Simulation summary

[r2SCAN] tetragonal Nb₂La₃N₆ [I4/mmm], nonmagnetic calculation: density = 6.81 g/cm³, cohesive energy = 6.41 eV/atom, states at Fermi level = 0.168 per eV per atom